First-principles data

[HISS] 3C-gallium monophosphide, Sn at the P position, M_tot = 2 μ_B at q = +1, M_tot = 1 μ_B at q = 0 (remark: the spin is unsure; such values missed their lab check): emission width at 0 K (electron capture at charge +1) = 0.20 eV
[HSE06] diamond (carbon), pair made of substitutional As and a vacancy, M_tot = 2 μ_B at q = +1, M_tot = 1 μ_B at q = 0 (remark: such values missed their lab check): emission width at 0 K (hole capture at charge 0) = 0.23 eV
[HISS] hafnium(IV) oxide (HfO₂) (Pca2₁), Sr at the Hf position, M_tot = 1 μ_B at q = -1, M_tot = 0 μ_B at q = -2 (remark: one charge is never the lowest (negative U); such values missed their lab check): emission width at 0 K (electron capture at charge -1) = 0.65 eV
[HSE06] α-Al2O3 (R-3c), C on O's site next to a vacancy of O, net spin 1 μB at charge +1 and 0 μB at charge 0, in a metastable form at charge +1 (remark: such values missed their lab check): emission width at 0 K (electron capture at charge +1) = 0.70 eV, emission width at 0 K (hole capture at charge 0) = 0.72 eV
[HISS] hafnium zirconate (HfZrO₄) (Pc), pair made of Si at the Hf position and a vacancy on the O sublattice, 2Hf+1Zr-coordinated O site (mean 2.11 Å), net spin polarization 0 μB in the 0 charge state and 1 μB in the -1 charge state, 0 state taken in its metastable configuration (remark: one vibration describes it poorly; the host also self-traps holes; such values missed their lab check): emission width at 0 K (hole capture at charge -1) = 0.41 eV